YScRuPt (space group F-43m, #216) was studied in DFT (r2SCAN), where its mean atoms-in-molecules (AIM) basin volume for Y equals 13.4 Å³, its mean atoms-in-molecules (AIM) basin volume for Sc equals 10.6 Å³, its mean atoms-in-molecules (AIM) basin volume for Ru equals 23.7 Å³ and its mean atoms-in-molecules (AIM) basin volume for Pt equals 26.5 Å³.

Within DFT (r2SCAN), MgAlSi (space group Pnma, #62) is found to have a mean atoms-in-molecules (AIM) basin volume for Mg of 6.5 Å³, a mean atoms-in-molecules (AIM) basin volume for Al of 10.9 Å³ and a mean atoms-in-molecules (AIM) basin volume for Si of 35.1 Å³.

Li2Tl3NpSe6 (space group C2/m, #12) was studied in r²SCAN+rVV10, where its mean atoms-in-molecules (AIM) basin volume for Li equals 4.1 Å³, its mean atoms-in-molecules (AIM) basin volume for Tl equals 26.3 Å³, its mean atoms-in-molecules (AIM) basin volume for Np equals 19.4 Å³ and its mean atoms-in-molecules (AIM) basin volume for Se equals 32.7 Å³.

Within DFT (r2SCAN), Ca2NiAu (space group Amm2, #38) is found to have a mean atoms-in-molecules (AIM) basin volume for Ca of 15.2 Å³, a mean atoms-in-molecules (AIM) basin volume for Ni of 28.6 Å³ and a mean atoms-in-molecules (AIM) basin volume for Au of 35.1 Å³.

Within DFT (r2SCAN), AuTi5N4 (space group R-3m, #166) is found to have a mean atoms-in-molecules (AIM) basin volume for Au of 23.0 Å³, a mean atoms-in-molecules (AIM) basin volume for Ti of 8.4 Å³ and a mean atoms-in-molecules (AIM) basin volume for N of 11.3 Å³.

Within DFT (r2SCAN), La2ZrIrP2O2 (space group P-4m2, #115) is found to have a mean atoms-in-molecules (AIM) basin volume for La of 19.6 Å³, a mean atoms-in-molecules (AIM) basin volume for Zr of 13.2 Å³, a mean atoms-in-molecules (AIM) basin volume for Ir of 23.5 Å³, a mean atoms-in-molecules (AIM) basin volume for P of 23.9 Å³ and a mean atoms-in-molecules (AIM) basin volume for O of 13.3 Å³.

Within DFT (r2SCAN), Sc3RuPd2 (space group P4/mmm) is found to have a mean atoms-in-molecules (AIM) basin volume for Sc of 10.5 Å³, a mean atoms-in-molecules (AIM) basin volume for Ru of 23.9 Å³ and a mean atoms-in-molecules (AIM) basin volume for Pd of 24.1 Å³.

Within r²SCAN+U, Sr2MnPaO6 (space group I4/mmm, #139) is found to have a mean atoms-in-molecules (AIM) basin volume for Sr of 17.7 Å³, a mean atoms-in-molecules (AIM) basin volume for Mn of 7.6 Å³, a mean atoms-in-molecules (AIM) basin volume for Pa of 14.8 Å³ and a mean atoms-in-molecules (AIM) basin volume for O of 14.2 Å³.

C7H9N (space group P43) was studied in r²SCAN+rVV10, where its mean atoms-in-molecules (AIM) basin volume for C equals 10.6 Å³, its mean atoms-in-molecules (AIM) basin volume for H equals 5.8 Å³ and its mean atoms-in-molecules (AIM) basin volume for N equals 15.2 Å³.

SrIrGa3Al (space group Pmma, #51) was studied in DFT (r2SCAN), where its mean atoms-in-molecules (AIM) basin volume for Sr equals 18.9 Å³, its mean atoms-in-molecules (AIM) basin volume for Ir equals 28.5 Å³, its mean atoms-in-molecules (AIM) basin volume for Ga equals 20.5 Å³ and its mean atoms-in-molecules (AIM) basin volume for Al equals 8.0 Å³.

Within DFT (r2SCAN), Ta3CoB7 (space group Cmcm, #63) is found to have a mean atoms-in-molecules (AIM) basin volume for Ta of 11.7 Å³, a mean atoms-in-molecules (AIM) basin volume for Co of 8.7 Å³ and a mean atoms-in-molecules (AIM) basin volume for B of 7.8 Å³.

Fr2TlScF6 (space group Fm-3m, #225) was studied in DFT (r2SCAN), where its mean atoms-in-molecules (AIM) basin volume for Fr equals 39.2 Å³, its mean atoms-in-molecules (AIM) basin volume for Tl equals 27.2 Å³, its mean atoms-in-molecules (AIM) basin volume for Sc equals 8.1 Å³ and its mean atoms-in-molecules (AIM) basin volume for F equals 16.1 Å³.